| Compound | Symmetry | System | Theory | Result |
|---|---|---|---|---|
| Ga2V3O8 | P6_3mc, hexagonal | - | r2SCAN | atomic volume 10.3 Å^3/atom |
| MnCo | Pm-3m | (100) surface | r2SCAN | surface energy σ 2.32 J m-2 |
| La6MoO12 | R-3, rhombohedral | - | r2SCAN | static relative permittivity εr screening a point charge 30.8 |
| Cu16NbP15N32 | I-4 | - | r2SCANh | calculated VBM–CBM gap 2.43 eV |